First-principles data

We ran PET-OMat-S (machine-learned potential) on AuCsSe2S (C2/c) and found that its min. optical phonon freq. at Γ (imag. as negative) is 21.02 1/cm. When an arsenic-for-silicon substitution (site 2 of 2) in Mg2Si (P-62m) (1/18 substitution) is calculated with HISS, the electronic DOS in a window of about ±0.4 eV centered on the Fermi energy is 0.135 states/eV per atom. When a silver-for-gallium substitution in Ga2ZnO4 (I41/amd) (1/8 substitution) is calculated with PBEsol, the ΔE_sub is 5.73 eV. When a (100) film of Ca3Mg2Al7 (about 14 Å thick (on the ordered crystal's own axes)) is calculated with PBEsol (remark: doubtful: a label or description may not fit the structure that was computed), the thickness between the outermost atoms is 12.70 angstrom. We ran HSE06 on Ta2NbV2C5 (I4/mmm) (remark: doubtful: it includes the strain energy of another functional's geometry) and found that its ΔEf is -0.60 eV per atom. When a neutral V vacancy in Nb3V2N5 (P-6m2) (40-atom cell) is calculated with r2SCAN, the average nearest-neighbor outward relaxation at the defect site is 0.107 angstrom and the largest displacement of a host atom is 0.146 angstrom. We ran PET-MAD-S 1.6 (machine-learned potential) on Cs2IBr3F2 (I4mm) and found that its ΔEf is -1.63 eV per atom. We ran vdW-DF-C09 on a manganese-for-copper substitution in Cu2YCa2 (P4/mbm) (1/12 substitution) (remark: doubtful) and found that its total spin moment per cell is 3.309 Bohr magnetons.